crystal	symmetry	theory	result
triclinic C12H12ClCuN5O6	P-1, No. 2	r2SCAN+rVV10	principal component of the electric field gradient at the copper site -13.2 ×10²¹ V/m²; EFG asymmetry (Cu) 0.25; abs(CQ) for Cu 70.4 MHz; highest ν_NQR(Cu) 35.5 MHz; principal component of the electric field gradient at the chlorine site -0.46 ×10²¹ V/m²; EFG asymmetry (Cl) 0.70
rhombohedral Rb4CaCl6	R-3c, No. 167	r2SCAN+rVV10	CBM effective mass 0.46 m0
tetragonal ScNi8	I4/mmm, No. 139	DFT-r2SCAN	formation energy per atom -0.12 eV per atom
monoclinic Sr2ScCrO6	C2/m, No. 12	r2SCAN+U	hole effective mass at 2° from the normal to the bc plane 1.7 m0; hole effective mass along [010] 3.0 m0; hole effective mass at 2° from the c axis 4.8 m0